* B3 aluminium phosphide, gold replacing aluminum: HSE06 distance from the Au atom to its nearest neighbour, P (charge +1) 2.39 Å, displacement of the Au atom from the lattice site (charge +1) 0.14 Å, distance from the Au atom to its nearest neighbour, P (charge -1) 2.41 Å, displacement of the Au atom from the lattice site (charge -1) 0.09 Å, distance from the Au atom to its nearest neighbour, P (charge -2) 2.39 Å, displacement of the Au atom from the lattice site (charge -2) 0.09 Å
* GaP (gallium(III) phosphide), gold replacing gallium: HSE06 (remark: this charge state isn't settled) distance from the Au atom to its nearest neighbour, P (charge +1) 2.36 Å, displacement of the Au atom from the lattice site (charge +1) 0.12 Å